First-principles data

At the MACE-MPA-0 (machine-learned potential) level, CaH₄O₂BrCl (Imm2, orthorhombic) shows a formation enthalpy of -1.62 eV per atom.